Calculated properties

Compound, Space group, Case, Functional, Remark, Result
AlHgScSe2Te2, C2, -, DFT (PBEsol), -, volume 29.9 Å³/atom
Pd3Pt3Y2, Pmmm, (001) in-plane biaxial strain of +2%, TPSS, -, density of states within about 0.2 eV of the Fermi level 0.710 states/eV per atom
Cu3MoTi3, R3m, -, EAM (force field), without LO-TO splitting, highest zone-center phonon 272 cm-1
AsIn6P5, P31m, [11-20]–[1-100] shear strain: +1.5%, hybrid DFT (HSE06), -, calculated band gap 1.24 eV
Al3AuO6, P-1, at 2 gigapascals, DFT (r2SCAN), -, lattice constant a 2.953 Å; lattice constant b 5.028 Å; lattice constant c 6.910 Å; density 6.241 g/cm³; mean distance to the nearest neighbour 1.825 Å
Eu2Rh2Al8SiGe3, I4mm, at 16 GPa, DFT (PBEsol), -, volume 15.9 Å³/atom
Au8Ag2InGa, C2/m, Immm order, DFT (r2SCAN), -, calculated band gap 0.00 eV
Al2GeLa2Pb3, P3m1, -1.6% uniaxial strain parallel to [11-20], DFT (PBEsol), -, volume 27.4 Å³/atom
As2CaMg2O8, R-3, -, DFT (r2SCAN), -, electron effective mass 0.42 m_e
Ti2Rh, I4/mmm, -1.5% uniaxial strain along [001], MS-PBEl, -, "density of states within about 0.2 eV of the Fermi level 0.440 states/eV per atom; mean Fermi velocity 4.170 10⁵ m/s; energy relative to the unstrained cell 2.241 meV/atom; uniaxial stress, positive in tension -2.898 GPa"
GeHfO4, Cmmm, -, WC, -, electron effective mass 0.31 m_e
CaNb2O6Sr, Pmn2_1, +1.5% uniaxial strain parallel to [010], DFT (r2SCAN), -, volume 12.8 Å³/atom
ordered Si0.5Sn0.5, P3m1, (0001) in-plane biaxial strain of -2.25%, DFT (r2SCAN), -, lattice constant a 4.153 Å; lattice constant c 35.11 Å; density 4.649 g/cm³; mean distance to the nearest neighbour 2.565 Å; shortest distance from Si to its first shell of neighbours 2.564 Å; longest distance from Si to its first shell of neighbours 2.609 Å
O8P2SrZr, P-3m1, -, DFT (PBEsol), -, hole mass (harmonic mean over directions) 2.198 m_e
InB7P6As2, P3m1, -, RPA@r²SCAN, -, formation energy -0.33 eV/atom
AlO6Pb2Ta, Fm-3m, -, DFT (PBEsol), -, electron effective mass 0.26 m_e